When tetragonal PdCoAs (P4/nmm) is calculated with DFT-r2SCAN, the bulk modulus is 175 GPa.
We ran DFT-r2SCAN on orthorhombic AuNb₆Ta₅ (Immm) and found that its bulk modulus is 190 GPa.
We ran DFT-r2SCAN on hexagonal MnScGe (P-62m) and found that its bulk modulus is 92 GPa.
We ran r²SCAN+rVV10 on monoclinic Zn₂Sr₃As₄ (C2/m) and found that its bulk modulus is 54 GPa.